PBEsol predicts that Mg2Pb2SnS5 (R3m) has a bulk modulus of 66 GPa.
r²SCAN+D3(BJ)-ATM predicts that TiMoN (P4/nmm) has a density of states within about 0.4 eV of the Fermi energy of 0.526 states/eV per atom.